First-principles data

Bi8TeSe3S2 (space group Pm) by rev-vdW-DF2 => mixing enthalpy with respect to R3̄m Bi₄Se₂S and R3̄m Bi₄Te₂S 1.961 meV/atom